Computed values

When LiCaIr [P63/mmc] is calculated with r2SCAN, the total magnetic moment per atom is 0.00 μB/atom.

We ran r2SCAN on AsCo2Pt8 [P4/mmm] and found that its total magnetic moment per atom is 0.00 μB/atom.

We ran r²SCAN+rVV10 on BBiO3 [P6_3mc] and found that its total magnetic moment per atom is 0.00 μB/atom.

When KN6Na [P2/m] is calculated with PBE0, the total magnetic moment per atom is 0.00 μB/atom.

We ran PBE on La3Sn4 [Cmcm] and found that its total magnetic moment per atom is 0.00 μB/atom.

When B6Ce [Pm-3m] is calculated with r2SCAN (remark: the magnetic order is undecided), the total magnetic moment per atom is 0.00 μB/atom.

We ran r2SCAN on AlB3CaO7 [Cmme] and found that its total magnetic moment per atom is 0.00 μB/atom.

We ran PBE0 on LaO6OsRa2 [Fm-3m] and found that its total magnetic moment per atom is 0.00 μB/atom.

We ran r²SCAN+rVV10 on Br6Cs2Te [P-3m1] and found that its total magnetic moment per atom is 0.00 μB/atom.

We ran r²SCAN+D4 on F7TaXe [P1] and found that its total magnetic moment per atom is 0.00 μB/atom.

When Ba2KTe2 [P4/nmm] is calculated with r2SCAN (remark: the magnetic order is undecided), the total magnetic moment per atom is 0.04 μB/atom.

When AsP2Y4 [I-42d] is calculated with r2SCAN, the total magnetic moment per atom is 0.00 μB/atom.